Calculated properties

We ran GW (G₀W₀@PBE) on Mg2 S1 Se1 (space group P3m1, no. 156) (at 4 GPa) and found that its calculated band gap is 4.52 eV.

When Bi1 Lu1 O3 (space group I4/mcm, no. 140) is calculated with MACE-MPA-0 (machine-learned potential), the volume is 15.7 Å³/atom.

We ran GFN1-xTB (tight binding) on Ge1 Si3 (space group P3m1, no. 156) (+2.4% biaxial strain in the (0001) plane) and found that its energy relative to the unstrained cell is 13.35 meV/atom and its mean in-plane stress, positive in tension is 3.738 GPa.

When WTiO4 (space group Cmmm) is calculated with PET-OMAD-S (machine-learned potential) (remark: without LO-TO splitting), the highest zone-center phonon frequency is 695 cm-1.

We ran DFT-PBE on F4 Mn1 Zn1 (space group P4/mmm, no. 123) and found that its volume is 11.4 Å³/atom.

When Ga3 In1 O6 (space group Cm, no. 8) (-3% uniaxial strain along [100]) is calculated with DFT-PBE, the energy relative to the unstrained cell is 4.311 meV/atom and the uniaxial stress, positive in tension is -3.650 GPa.

We ran DFT (LDA) on Sn5Pb3O8 (space group P4mm) (remark: doubtful: the gap is so narrow that the bands may be crossed or inverted) and found that its calculated smallest direct gap is 0.795 eV.

We ran DFT-PBEsol on Hf3TiB4 (space group Cmmm) and found that its density is 9.865 g/cm³, its mean distance to the nearest neighbour is 2.330 Å, its lattice constant a is 6.674 Å, its lattice constant b is 9.445 Å, its lattice constant c is 3.346 Å and its mean distance from the B site to its 6 nearest neighbours is 2.363 Å.

When As2 B1 In1 (space group P-4m2, no. 115) (+1.5% biaxial strain in the (001) plane) is calculated with DFT-PBE, the lowest optical phonon at the zone centre (negative if imaginary) is 76.52 cm⁻¹.

When zinc-blende GaAs (space group F-43m) (-0.8% uniaxial strain along [110]) is calculated with GFN1-xTB (tight binding), the lowest optical phonon at the zone centre (negative if imaginary) is 212.9 cm⁻¹.

We ran DFT (LDA) on AlGaSe3 (space group R32) (remark: without LO-TO splitting) and found that its highest zone-center phonon frequency is 320 cm-1.

When Ge1 Mg2 O6 Sn1 (space group R3, no. 146) is calculated with MACE-MPA-0 (machine-learned potential), the shear modulus (Hill average) is 96.73 GPa, the Young's modulus (Hill average) is 244.8 GPa, the elastic constant C11 is 313.7 GPa, the elastic constant C12 is 116.5 GPa, the elastic constant C13 is 104.9 GPa and the elastic constant C33 is 286.5 GPa.

When wurtzite AlSb (space group P63mc) (+1% biaxial strain in the (11-20) plane) is calculated with AM05, the calculated band gap is 1.03 eV. Experiment gives unstrained AlSb (phase not stated) a band gap of 1.6 eV (indirect, approximate absorption edge, optical absorption).

When W2B (tungsten hemiboride) (space group I4/mcm, no. 140) (-3% biaxial strain in the (001) plane) is calculated with DFT-PBE, the strain normal to the (001) plane is 3.077 %.

We ran PBE+U on Ag1 F6 Fe1 Ni1 (space group P4_2nm, no. 102) and found that its formation energy is -2.20 eV/atom.

When TmMn6Ga2Sn4 (space group P6/mmm) is calculated with DFT-PBE, the volume is 16.8 Å³/atom.